monoclinic V7PbAl4C4 (space group No. 8), near pair by rev-vdW-DF2 (remark: doubtful: it includes the strain energy of another functional's geometry) -> binding energy Eb of the defect pair (negative for attraction) -3.049 eV
monoclinic Y7ScSi8 (space group No. 12), near pair by HSE12s (remark: doubtful: it includes the strain energy of another functional's geometry) -> binding energy Eb of the defect pair (negative for attraction) -0.034 eV
triclinic Hf2Zr16Zn3N3 (space group No. 1), near pair by HSEsol (remark: doubtful: it includes the strain energy of another functional's geometry) -> binding energy Eb of the defect pair (negative for attraction) -0.048 eV
monoclinic Ti5NbNi6Ag3 (space group No. 8), near pair by PET-OMAD-S (machine-learned potential) (remark: doubtful) -> binding energy Eb of the defect pair (negative for attraction) -0.001 eV
triclinic Rh6Bi3Te8Se (space group No. 1), middle dopant–dopant configuration by r2SCAN (remark: doubtful: the reference from which the result counts may be unsound) -> binding energy Eb of the defect pair (negative for attraction) 0.096 eV
triclinic W3AgRh8 (space group No. 1), dopants far apart by PET-MAD-S 1.6 (machine-learned potential) -> binding energy Eb of the defect pair (negative for attraction) 0.091 eV
monoclinic YHf5In8 (space group No. 8), middle dopant–dopant configuration by HSE06 (remark: doubtful: it includes the strain energy of another functional's geometry) -> binding energy Eb of the defect pair (negative for attraction) -0.193 eV
triclinic Ga13Pb2Al10N25 (space group No. 1), middle dopant–dopant configuration by r²SCAN+rVV10 -> binding energy Eb of the defect pair (negative for attraction) -0.158 eV